Simulation summary

Task: estimate the HSE06+D3 result for Hf₃TeSe₂H₃I₃ [Cm].
Answer: volume 21 Å^3/atom

Q: What does r2SCAN+D3(BJ) give for vanadium diselenide (VSe₂) [R3̄m]?
A: The volume is 21 Å^3/atom.

Q: What does SevenNet-l3i5 (machine-learned potential) give for CaIn₂SnO₆ [R3]?
A: The volume is 14 Å^3/atom.

Q: What does r²SCAN give for MgSc₂Sn [P4/mmm]?
A: The volume is 22 Å^3/atom.

Task: estimate the r²SCAN result for Nb₄TaC₂N₃ [P6̄m2].
Answer: volume 11 Å^3/atom

Q: What does BEEF-vdW give for Cu2InAlTe4 [I-4]?
A: The volume is 30 Å^3/atom.

Task: estimate the PET-MAD-S 1.6 (machine-learned potential) result for InGaBAs₃ [Cm].
Answer: volume 21 Å^3/atom

Q: What does MACE-MPA-0 (machine-learned potential) give for LaCo₂Ga [R3̄m] (remark: doubtful: it relaxed to a cell whose proportions differ from the given one's by over 8%)?
A: The volume is 19 Å^3/atom.

Task: estimate the HISS result for In3Al2As3Sb2 [R3m].
Answer: volume 28 Å^3/atom

Task: estimate the PET-MAD-S 1.6 (machine-learned potential) result for Cd₂Be₄S₃Se₃ [P3m1].
Answer: volume 19 Å^3/atom

Task: estimate the HSE06 result for YScRuAg [P4mm].
Answer: volume 20 Å^3/atom

Q: What does HISS give for Sn₃Ge₄C [P3m1] (P = 6 GPa)?
A: The volume is 22 Å^3/atom.

Q: What does PBEsol give for AgIn3P2Te2 [P-4m2]?
A: The volume is 29 Å^3/atom.

Q: What does PBEsol give for Ca₂AlNbO₆ [Fm3̄m]?
A: The volume is 11 Å^3/atom.

Q: What does SCAN give for Ta₂GeB [P6₃/mmc]?
A: The volume is 14 Å^3/atom.

Task: estimate the PBEsol result for Zn₂SnSe₄ [P4̄2m].
Answer: volume 25 Å^3/atom